First-principles data

Calculations on La3Cu4In2 in C2/m with DFT-r2SCAN yield a Bader partial charge averaged over La sites of 1.32 e, a Bader partial charge averaged over Cu sites of -0.68 e and a Bader partial charge averaged over In sites of -0.62 e.
Calculations on As2CrNiSr in I-4m2 with DFT-r2SCAN (remark: metallic, and in good metals electrons carry most of the heat) yield a Pugh's ratio B/G of 1.89, a longitudinal wave speed c_L of 4.43 km/s, a S-wave velocity V_S of 2.47 km/s, an average elastic wave velocity v_m of 2.75 km/s, a Debye temperature of 304 K and a κ_L,min of 0.72 W m-1 K-1.
Calculations on CsLiOsCl6 in P312 with DFT-HSE06 yield a computed bandgap energy of 1.54 eV.
With DFT-r2SCAN, we obtain for Ca2InZn3 in Cm an average Bader volume per Ca atom of 14.9 Å³, an average Bader volume per Zn atom of 24.2 Å³ and an average Bader volume per In atom of 31.3 Å³.
With r2SCAN + spin-orbit coupling, we obtain for B15Bi2K7O30Pb in R32 a r2SCAN band gap with spin-orbit coupling of 3.09 eV.
With r2SCAN+rVV10, we obtain for AuBr6K2Sb in P1 a computed lowest direct energy gap with spin–orbit effects of 2.71 eV.
With r2SCAN+U+rVV10, we obtain for Cl4OTlW in C2/m a hole density-of-states effective mass of 1.9 m_0, a N_v at 300 K of 6.3e+19 per cm³ and a valence-band separation E_v1 − E_v2 within the VBM spin channel of 0.88 eV.
Calculations on C8H10N4O4 in P-1 with r2SCAN+rVV10 yield an electron band mass of 5.00 m_0.
With r2SCAN+U, we obtain for MoO4Tm in C2/c (remark: 4f levels left out) an energy above the convex hull of 0.0 meV/atom, a ρ of 7.75 g/cm3 and a total magnetic moment μ_tot excluding 4f electrons of 0.00 μB per formula unit.
Calculations on Tl3Co(NO2)6 in Fm-3 with r2SCAN+U yield a principal EFG component V_zz at the Co site of 0.00 ×10²¹ V/m², a principal EFG component V_zz at the N site of -7.91 ×10²¹ V/m², a nitrogen electric field gradient (EFG) asymmetry parameter of 0.26, a magnitude of C_Q(N) of 3.91 MHz, a highest N NQR frequency of 3.18 MHz and a principal EFG component V_zz at the O site of -20.6 ×10²¹ V/m².
Calculations on rock-salt SnP in Fm-3m with DFT-r2SCAN yield an average Bader volume per Sn atom of 19.6 Å³ and an average Bader volume per P atom of 23.2 Å³.
Calculations on B3Mg3Pt4 in I-43d with DFT-r2SCAN yield a Pt 5d contribution to N(E_F) in states per eV per Pt atom of 0.082 and a B 2p contribution to N(E_F) in states per eV per B atom of 0.16.